A neutral Ge vacancy (site 2 of 2) in orthorhombic strontium gold germanide (Sr$_2$AuGe$_3$) (space group Fmmm) (24-atom cell, chemical potentials of the pure elements) was studied in rMS-RPBEl (remark: doubtful: it includes the strain energy of another functional's geometry), where its energy of formation equals 1.4 eV. Within GGA-PBEsol, a neutral Mn vacancy (6-fold site) in trigonal niobium manganese oxide (Nb$_6$Mn$_3$O$_{11}$) (space group P$\bar{3}$m1) (40-atom cell, chemical potentials of the pure elements) (remark: not the ground state) is found to have an energy of formation of -0.4 eV. Within GGA-PBEsol, a neutral In vacancy (10-fold site) in CaPd2In7 (space group I4/mmm) (30-atom cell, from the pure elements) is found to have an energy of formation of 2.0 eV. A neutral La vacancy in tetragonal intermetallic BaMg$_2$LaCo (space group P4/mmm) (30-atom cell, chemical potentials of the pure elements) was studied in r²SCAN, where its energy of formation equals 2.1 eV. Within GGA-PBEsol, the neutral H interstitial in monoclinic tantalum niobium phosphide (TaNb$_5$P$_6$) (space group C2) (36-atom cell, chemical potentials of the pure elements) is found to have an energy of formation of -0.3 eV. A neutral Zr vacancy (next to 4 Se and 2 Te) in a sheet of ordered ZrSe$_{1.5}$Te$_{0.5}$ (24-atom cell, chemical potentials of the pure elements) was studied in GGA-PBEsol, where its energy of formation equals 5.2 eV. Within r2SCAN+rVV10, neutral P on the Fe site in tetragonal tantalum iron phosphide (Ta$_4$FeP) (space group P4/mcc) (24-atom cell, chemical potentials of the pure elements) is found to have an energy of formation of -2.9 eV. A neutral Rb vacancy in monoclinic ordered Rb$_{0.5}$K$_{0.5}$SbS$_2$ (space group C2) (32-atom cell, chemical potentials of the pure elements) was studied in GGA-PBEsol, where its energy of formation equals 3.3 eV. A neutral O vacancy (next to 2 Fe and 1 Zr) in Fe2ZrO5 (space group Cmcm) (48-atom cell, from the pure elements) was studied in r2SCAN+rVV10 (remark: doubtful: it includes the strain energy of another functional's geometry), where its energy of formation equals 4.6 eV. The neutral H interstitial in monoclinic Hg$_6$SeTe$_5$ (space group Pm) (24-atom cell, chemical potentials of the pure elements) was studied in GGA-PBEsol (remark: doubtful), where its energy of formation equals 0.8 eV. Within GGA-PBEsol, a neutral Au vacancy in trigonal intermetallic Ca$_3$Au$_2$AgIn$_3$ (space group P31m) (27-atom cell, chemical potentials of the pure elements) is found to have an energy of formation of 1.6 eV. The neutral S self-interstitial in hexagonal lanthanum cadmium aluminum sulfide (La$_3$CdAlS$_7$) (space group P6$_3$) (24-atom cell, chemical potentials of the pure elements) was studied in vdW-DF-cx (remark: doubtful: it includes the strain energy of another functional's geometry), where its energy of formation equals 0.8 eV. Within DFT-LDA, neutral Pt on the In site (site 2 of 2) in tetragonal intermetallic Ti$_{12}$PtIn$_3$ (space group P4/mmm) (32-atom cell, chemical potentials of the pure elements) (remark: doubtful: it includes the strain energy of another functional's geometry) is found to have an energy of formation of -0.9 eV. Within GGA-PBEsol, a neutral Nb vacancy (16-fold site) in NbCo (space group P63/mmc) (36-atom cell, Nb-rich) is found to have an energy of formation of 2.9 eV. Within r2SCAN+D3(BJ), a neutral Sn vacancy in cubic intermetallic AuCu$_4$Sn (space group F$\bar{4}$3m) (24-atom cell, chemical potentials of the pure elements) (remark: doubtful) is found to have an energy of formation of 1.5 eV. Within PET-OMat-S (machine-learned potential), a neutral S vacancy (site 1 of 3) in rhombohedral ordered Hg$_{0.25}$Zn$_{0.75}$S$_{0.75}$Te$_{0.25}$ (space group R3m) (32-atom cell, chemical potentials of the pure elements) (remark: doubtful: the cell isn't fully relaxed) is found to have an energy of formation of 1.6 eV. Within DFT-LDA, a neutral F vacancy in monoclinic ZrVO$_4$F (space group C2/m) (28-atom cell, chemical potentials of the pure elements) (remark: doubtful: it includes the strain energy of another functional's geometry) is found to have an energy of formation of 4.2 eV. Neutral Co on the Sc site in hexagonal intermetallic Sc$_2$CoAl$_3$ (space group P6$_3$/mmc) (36-atom cell, chemical potentials of the pure elements) was studied in PET-OMat-S (machine-learned potential), where its energy of formation equals 1.5 eV. A neutral O vacancy (2-fold site) in ScAgCr2O8 (space group I-4m2) (36-atom cell, from the pure elements) was studied in GGA-PBEsol, where its energy of formation equals 2.2 eV. Within r2SCAN+rVV10, a neutral Mo vacancy in VMoF6 (space group R-3) (32-atom cell, from the pure elements) is found to have an energy of formation of 3.1 eV. Within r²SCAN, a neutral Mo vacancy (next to 12 Fe and 4 Mo) in trigonal intermetallic ScMo$_3$Fe$_8$ (space group P3m1) (36-atom cell, chemical potentials of the pure elements) (remark: doubtful) is found to have an energy of formation of 3.3 eV. Within r2SCAN+SOC, the neutral Y self-interstitial in hexagonal yttrium palladium silicide (YPd$_2$Si) (space group P6$_3$/mmc) (32-atom cell, chemical potentials of the pure elements) (remark: doubtful: it includes the strain energy of another functional's geometry) is found to have an energy of formation of 1.7 eV. Within HSE, a neutral O vacancy (next to 1 V) in orthorhombic strontium molybdenum vanadium oxide (Sr$_4$MoVO$_8$) (space group Cmmm) (28-atom cell, chemical potentials of the pure elements) (remark: doubtful: it includes the strain energy of another functional's geometry) is found to have an energy of formation of 5.2 eV. A neutral P vacancy in tetragonal yttrium palladium phosphide (YPd$_4$P$_2$) (space group P4$_2$/mnm) (28-atom cell, chemical potentials of the pure elements) was studied in GGA-PBEsol, where its energy of formation equals 2.3 eV.